## FeNi4 [I4/m]
DFT-r2SCAN results
density: 8.95 g/cm³
energy above competing phases: 44 meV/atom
cohesive energy: 4.72 eV/atom
states at Fermi level: 1.01 per eV per atom
measured: Fe0.2Ni0.8 (alloy, fcc, Fm-3m): density 8.65 g/cm³ (298 K)

## terbium yttrium hydride (TbY7H16) [Fm-3m, No. 225]
DFT-r2SCAN results
density: 4.70 g/cm³
energy above competing phases: 0 meV/atom
states at Fermi level: 0.21 per eV per atom

## Ti4In3B2 [Pm]
DFT-r2SCAN results
density: 6.50 g/cm³
energy above competing phases: 19 meV/atom
cohesive energy: 4.80 eV/atom
states at Fermi level: 0.37 per eV per atom

## YMo3(BO3)4 [R32, No. 155]
r2SCAN+U results
density: 4.62 g/cm³
energy above competing phases: 51 meV/atom

## MgHfZn2 intermetallic [Cmcm, No. 63]
DFT-r2SCAN results
density: 7.76 g/cm³
energy above competing phases: 61 meV/atom
cohesive energy: 2.91 eV/atom
states at Fermi level: 0.52 per eV per atom

## beryllium zinc phosphide (Be3Zn3P4) [Pmm2, No. 25]
DFT-r2SCAN results
density: 3.64 g/cm³
energy above competing phases: 41 meV/atom
cohesive energy: 3.20 eV/atom

## titanium ruthenium oxide (Ti2RuO5) [Pmmm, No. 47]
r2SCAN+U results
density: 4.14 g/cm³
energy above competing phases: 275 meV/atom
states at Fermi level: 0.19 per eV per atom

## BaRh2SiS6 [C2]
DFT-r2SCAN results
density: 4.22 g/cm³
cohesive energy: 4.56 eV/atom

## ScGaTe2Se [Cmc21, No. 36]
r2SCAN+rVV10 results
density: 5.13 g/cm³
energy above competing phases: 40 meV/atom
cohesive energy: 4.04 eV/atom

## FeCoAu2 intermetallic [P4/mmm, No. 123]
DFT-r2SCAN results
density: 14.28 g/cm³
energy above competing phases: 259 meV/atom
cohesive energy: 3.91 eV/atom
states at Fermi level: 0.41 per eV per atom

## ZnB4Sb3 [P1, No. 1]
r2SCAN+rVV10 results
density: 5.46 g/cm³
energy above competing phases: 119 meV/atom
cohesive energy: 4.31 eV/atom
states at Fermi level: 0.17 per eV per atom

## manganese aluminum boride (MnAl8B18) [R-3m, No. 166]
DFT-r2SCAN results
density: 3.39 g/cm³
energy above competing phases: 26 meV/atom
cohesive energy: 5.38 eV/atom
states at Fermi level: 0.14 per eV per atom

## Ga(HF2)F2 [Immm, No. 71]
r2SCAN+rVV10 results
density: 3.57 g/cm³
energy above competing phases: 106 meV/atom
cohesive energy: 3.90 eV/atom

## barium lanthanum nickel arsenide (Ba2La2NiAs4) [P21/c, No. 14]
DFT-r2SCAN results
density: 5.58 g/cm³
energy above competing phases: 82 meV/atom
cohesive energy: 4.45 eV/atom
states at Fermi level: 0.43 per eV per atom

## TiPtCu2 intermetallic [I4/mmm, No. 139]
DFT-r2SCAN results
density: 11.32 g/cm³
energy above competing phases: 112 meV/atom
cohesive energy: 4.94 eV/atom
states at Fermi level: 0.65 per eV per atom

## PdGa2O3 [P21/m]
DFT-r2SCAN results
density: 7.10 g/cm³
energy above competing phases: 63 meV/atom
cohesive energy: 4.73 eV/atom
states at Fermi level: 0.21 per eV per atom

## Na4Li7Cu3SnTe9 [C2221, No. 20]
HSEsol results
density: 4.50 g/cm³
energy above competing phases: 60 meV/atom

## Ba5CAs2 [I41/a]
DFT-r2SCAN results
density: 3.76 g/cm³
energy above competing phases: 69 meV/atom
cohesive energy: 3.75 eV/atom
states at Fermi level: 0.28 per eV per atom

## zirconium tungsten oxide (Zr2WO7) [I4/mcm, No. 140]
r2SCAN+rVV10 results
density: 5.36 g/cm³
energy above competing phases: 239 meV/atom
cohesive energy: 7.00 eV/atom

## MnGeSi2N5 [C2/m, No. 12]
DFT-r2SCAN results
density: 4.20 g/cm³
energy above competing phases: 147 meV/atom
cohesive energy: 5.19 eV/atom

## Ru3Ir intermetallic [P63/mmc, No. 194]
DFT-r2SCAN results
density: 15.06 g/cm³
energy above competing phases: -10 meV/atom
cohesive energy: 6.56 eV/atom
states at Fermi level: 0.74 per eV per atom

## Ge2Sb2Se7 [Pmmn, No. 59]
r2SCAN+rVV10 results
density: 5.12 g/cm³
cohesive energy: 3.25 eV/atom

## Ge2MoN4 [P63, No. 173]
DFT-r2SCAN results
density: 4.26 g/cm³
energy above competing phases: 321 meV/atom
cohesive energy: 4.62 eV/atom

## Sc15Si20Bi6 [P-62m, No. 189], spin polarisation off
r2SCAN+rVV10 results
density: 5.02 g/cm³
cohesive energy: 4.85 eV/atom
states at Fermi level: 0.278 per eV per atom